| crystal | space group | theory | result |
|---|---|---|---|
| monoclinic Cs₃In₃P₄O₁₆ | No. 15 | r2SCAN | mean Bader charge on cesium atoms 0.90 e; mean Bader charge on indium atoms 2.10 e; mean Bader charge on phosphorus atoms 3.87 e; mean Bader charge on oxygen atoms -1.53 e |
| cubic ScNaFr₂Cl₆ | No. 225 | r²SCAN+rVV10 | mean Bader charge on francium atoms 0.89 e; mean Bader charge on sodium atoms 0.89 e; mean Bader charge on scandium atoms 2.02 e; mean Bader charge on chlorine atoms -0.78 e |
| hexagonal Re₃Ba₅O₁₅F | No. 185 | r2SCAN | mean Bader charge on barium atoms 1.68 e; mean Bader charge on rhenium atoms 2.97 e; mean Bader charge on oxygen atoms -1.10 e; mean Bader charge on fluorine atoms -0.87 e |
| Ca3Au3Al | C2/m | r2SCAN | mean Bader charge on calcium atoms 1.40 e; mean Bader charge on gold atoms -1.84 e; mean Bader charge on aluminum atoms 1.33 e |
| NiAuAl | I4mm | r2SCAN | mean Bader charge on nickel atoms -0.88 e; mean Bader charge on gold atoms -1.07 e; mean Bader charge on aluminum atoms 1.95 e |
| tetragonal AlRu₅W₂B₂ | No. 127 | r2SCAN | mean Bader charge on tungsten atoms 0.95 e; mean Bader charge on ruthenium atoms -0.74 e; mean Bader charge on aluminum atoms 2.09 e; mean Bader charge on boron atoms -0.15 e |
| BaCu2ZrSe4 | I222 | r²SCAN+rVV10 | mean Bader charge on barium atoms 1.50 e; mean Bader charge on copper atoms 0.29 e; mean Bader charge on zirconium atoms 1.94 e; mean Bader charge on selenium atoms -1.01 e |
| rhombohedral ScBe₂CsF₈ | No. 148 | r2SCAN | mean Bader charge on cesium atoms 0.95 e; mean Bader charge on beryllium atoms 1.78 e; mean Bader charge on scandium atoms 2.29 e; mean Bader charge on fluorine atoms -0.85 e |
| Ni3VSeS3 | R3m | r2SCAN | mean Bader charge on nickel atoms 0.48 e; mean Bader charge on vanadium atoms 1.37 e; mean Bader charge on selenium atoms -0.56 e; mean Bader charge on sulfur atoms -0.75 e |
| monoclinic MnRb₂SeS₂ | No. 12 | r²SCAN+rVV10 | mean Bader charge on rubidium atoms 0.82 e; mean Bader charge on manganese atoms 1.13 e; mean Bader charge on selenium atoms -0.87 e; mean Bader charge on sulfur atoms -0.95 e |
| cubic Ag₂MgY | No. 225 | r2SCAN | mean Bader charge on yttrium atoms 1.65 e; mean Bader charge on magnesium atoms 1.47 e; mean Bader charge on silver atoms -1.56 e |
| Lu2S3 | R-3c | r2SCAN | mean Bader charge on lutetium atoms 2.02 e; mean Bader charge on sulfur atoms -1.35 e |
| rhombohedral In₆CuNiBa₂ | No. 166 | r2SCAN | mean Bader charge on barium atoms 1.18 e; mean Bader charge on nickel atoms -0.51 e; mean Bader charge on copper atoms -0.39 e; mean Bader charge on indium atoms -0.25 e |
| triclinic Y₂MoO₁₂Se₃ | No. 2 | r2SCAN | mean Bader charge on yttrium atoms 2.34 e; mean Bader charge on molybdenum atoms 2.80 e; mean Bader charge on selenium atoms 2.11 e; mean Bader charge on oxygen atoms -1.15 e |
| La12InSi6 | Im-3 | r2SCAN | mean Bader charge on lanthanum atoms 1.01 e; mean Bader charge on indium atoms -2.19 e; mean Bader charge on silicon atoms -1.52 e |
| Ti3Ta | Pmm2 | r2SCAN | mean Bader charge on titanium atoms 0.54 e; mean Bader charge on tantalum atoms -1.61 e |
| tetragonal Ga₂NiZr | No. 107 | r2SCAN | mean Bader charge on zirconium atoms 1.48 e; mean Bader charge on nickel atoms -0.84 e; mean Bader charge on gallium atoms -0.32 e |
| Zr2PdPtSn2 | Pm | r2SCAN | mean Bader charge on zirconium atoms 1.71 e; mean Bader charge on palladium atoms -1.47 e; mean Bader charge on platinum atoms -1.90 e; mean Bader charge on tin atoms -0.03 e |
| cubic IrNiTaMg | No. 216 | r2SCAN | mean Bader charge on magnesium atoms 1.61 e; mean Bader charge on tantalum atoms 1.32 e; mean Bader charge on nickel atoms -0.65 e; mean Bader charge on iridium atoms -2.28 e |
| tetragonal Ga₇AgLa₂ | No. 115 | r2SCAN | mean Bader charge on lanthanum atoms 1.48 e; mean Bader charge on silver atoms -0.60 e; mean Bader charge on gallium atoms -0.34 e |
| α-cesium bifluoride | No. 140 | r2SCAN | mean Bader charge on cesium atoms 0.93 e; mean Bader charge on hydrogen atoms 0.73 e; mean Bader charge on fluorine atoms -0.83 e |
| tetragonal Co₃MoTi₄ | No. 123 | r2SCAN | mean Bader charge on titanium atoms 1.26 e; mean Bader charge on molybdenum atoms -1.16 e; mean Bader charge on cobalt atoms -1.29 e |
| Mg3In2F8 | C2/m | r²SCAN+rVV10 | mean Bader charge on magnesium atoms 1.79 e; mean Bader charge on indium atoms 0.89 e; mean Bader charge on fluorine atoms -0.89 e |
| Ru3Rh6Pt2 | P-1 | r2SCAN | mean Bader charge on ruthenium atoms 0.25 e; mean Bader charge on rhodium atoms -0.01 e; mean Bader charge on platinum atoms -0.36 e |
| orthorhombic CrAg₃S₄ | No. 31 | r2SCAN | mean Bader charge on silver atoms 0.50 e; mean Bader charge on chromium atoms 1.37 e; mean Bader charge on sulfur atoms -0.71 e |
| BaMgGaGe2 | I-4m2 | r2SCAN | mean Bader charge on barium atoms 1.24 e; mean Bader charge on magnesium atoms 1.54 e; mean Bader charge on gallium atoms -0.19 e; mean Bader charge on germanium atoms -1.29 e |
| orthorhombic Ni₂MoSi₃ | No. 26 | r2SCAN | mean Bader charge on molybdenum atoms 0.25 e; mean Bader charge on nickel atoms -0.54 e; mean Bader charge on silicon atoms 0.28 e |
| hexagonal Ni₃MgSi₂ | No. 191 | r2SCAN | mean Bader charge on magnesium atoms 1.66 e; mean Bader charge on nickel atoms -0.61 e; mean Bader charge on silicon atoms 0.09 e |
| cubic AgMgScY | No. 216 | r2SCAN | mean Bader charge on yttrium atoms 1.37 e; mean Bader charge on scandium atoms 1.27 e; mean Bader charge on magnesium atoms -0.24 e; mean Bader charge on silver atoms -2.40 e |
| tetragonal SnGaAu₄Sb₂ | No. 139 | r2SCAN | mean Bader charge on gold atoms -0.64 e; mean Bader charge on gallium atoms 0.63 e; mean Bader charge on tin atoms 0.76 e; mean Bader charge on antimony atoms 0.58 e |
| monoclinic Au₅RhBa₁₂ | No. 12 | r²SCAN+rVV10 | mean Bader charge on barium atoms 0.82 e; mean Bader charge on rhodium atoms -1.89 e; mean Bader charge on gold atoms -1.59 e |
| KLi2ScI6 | R3 | r²SCAN+rVV10 | mean Bader charge on potassium atoms 0.82 e; mean Bader charge on lithium atoms 0.91 e; mean Bader charge on scandium atoms 1.83 e; mean Bader charge on iodine atoms -0.74 e |